As measured, unstrained LiTaO3 (R3c) has a band gap of 4.7 eV. HSE06 gives ferroelectric lithium metatantalate (#161) (+1.6% biaxial strain in the (10-10) plane, other dimensions held) a theoretical band gap of 5.30 eV.